First-principles data

[GGA-PBEsol] Si₈TaW₂Zr (space group C222), -1% uniaxial strain parallel to [100]: calculated band gap = 0.0 eV
[GGA-PBEsol] α-quartz SiO2 (space group P3221): mean electron effective mass = 0.50 electron masses [expt.: SiO2 (amorphous): electron mass 0.5 m_e (film, tunnelling effective mass, thermally grown thin oxide, Fowler-Nordheim tunnelling)]
[r2SCAN+rVV10] mercury(II) telluride (HgTe) (space group P6₃/mmc): density of states within about 0.2 eV of the Fermi level = 0.421 states/eV per atom, mean Fermi velocity = 6.654 10⁵ m/s, energy relative to the wurtzite structure = 154.1 meV/atom
[PET-OMat-S (machine-learned potential)] Al4Hf3C6 (space group R-3m), +0.75% biaxial strain in the (0001) plane: energy relative to the unstrained cell = 1.959 meV/atom, mean in-plane stress, positive in tension = 3.434 GPa
[optB88-vdW] C₄Hf₂MoNb (space group R3m): density of states within about 0.2 eV of the Fermi level = 0.325 states/eV per atom
[rev-vdW-DF2] NiAl (space group P-3m1): density of states within about 0.2 eV of the Fermi level = 0.695 states/eV per atom, mean Fermi velocity = 3.765 10⁵ m/s
[MACE-MPA-0 (machine-learned potential)] MgZnO2 (space group P3m1), +4.5% shear strain between [1-100] and [11-20]: energy relative to the unstrained cell = 3.390 meV/atom, shear stress = 1.959 GPa
[r²SCAN] Hg2SSe (space group P3m1) (remark: doubtful: it includes the strain energy of another functional's geometry): formation energy = -0.2 eV per atom
[PBE+U] Cr₂K₂O₁₃Ti₄ (space group C2/m): lattice constant a = 15.65 Å, lattice constant b = 3.831 Å, lattice constant c = 9.158 Å, β of the conventional cell = 100.5 °
[GGA-PBEsol] ordered Hf₀.₂₅Zr₀.₇₅O₂ (space group P-4m2), +3.6% uniaxial strain parallel to [001]: hole mass (harmonic mean over directions) = 1.311 m_e
[GGA-PBEsol] HfO₆SnSr₂ (space group P4/mmm): lattice constant a = 4.087 Å, lattice constant c = 8.118 Å, density = 6.960 g/cm³, mean distance to the nearest neighbour = 2.201 Å
[GGA-PBEsol] Al₂O₆PbSr (space group I-42m): volume = 11 Å³ per atom
[revPBE+U] LaNaO₁₂Sr₂Ti₄ (space group P-42m), +0.8% (001) biaxial strain: energy relative to the unstrained cell = 1.335 meV/atom, mean in-plane stress, positive in tension = 2.182 GPa
[GGA-PBE] CdCrGe (space group Pnma): net magnetic moment = 1.0 μB per atom
[GGA-PBE] Cu₂NiZn (space group P4/mmm) (remark: without LO-TO splitting): highest zone-center phonon frequency = 244 cm⁻¹
[PBE+U] CsNiZrF7 (space group Cmcm): formation energy = -3.4 eV per atom